We ran r²SCAN on trigonal YScWO6 (P-31c, #163) and found that its averaged LO-phonon energy E_LO is 75 meV.
We ran r2SCAN+rVV10 and r2SCAN on orthorhombic BaZnGeSe4 (Ama2, #40) and found that its averaged LO-phonon energy E_LO is 22 meV.
When triclinic MgMo3S4 (P-1, #2) is calculated with r²SCAN, the averaged LO-phonon energy E_LO is 24 meV.
When monoclinic NaCdSbS3 (C2/c, #15) is calculated with r²SCAN, the averaged LO-phonon energy E_LO is 28 meV.
When orthorhombic BaHo2ZnO5 (Pnma, #62) is calculated with r²SCAN, the averaged LO-phonon energy E_LO is 60 meV.
When monoclinic Ca2ZnAsN (P21/m, #11) is calculated with r²SCAN, the averaged LO-phonon energy E_LO is 41 meV.
We ran r²SCAN on rhombohedral AuSiP (R3m, #160) and found that its averaged LO-phonon energy E_LO is 53 meV.
We ran r²SCAN on trigonal BaGaSnH (P3m1, #156) and found that its averaged LO-phonon energy E_LO is 35 meV.
We ran r²SCAN on hexagonal Dy2O3 and found that its averaged LO-phonon energy E_LO is 66 meV.
When tetragonal ordered Mg0.5Zn0.5Se (P-4m2, #115) is calculated with r2SCAN+rVV10 and r2SCAN, the averaged LO-phonon energy E_LO is 35 meV.
We ran r2SCAN+rVV10 and r2SCAN on tetragonal Ba2Ca2P2O (I4/mmm, #139) and found that its averaged LO-phonon energy E_LO is 36 meV.
We ran r²SCAN on hexagonal Na3As (P63/mmc, #194) and found that its averaged LO-phonon energy E_LO is 22 meV.
When ferroelectric orthorhombic HfO2 is calculated with r²SCAN, the averaged LO-phonon energy E_LO is 76 meV.
We ran r2SCAN+rVV10 and r2SCAN on Sb2S3 (P-1) and found that its averaged LO-phonon energy E_LO is 30 meV.
When monoclinic BeCN2 (Cm, #8) is calculated with r2SCAN+rVV10 and r2SCAN, the averaged LO-phonon energy E_LO is 127 meV.
We ran r2SCAN+rVV10 and r2SCAN on orthorhombic Sr2MgAs2 (Cmc21, #36) and found that its averaged LO-phonon energy E_LO is 26 meV.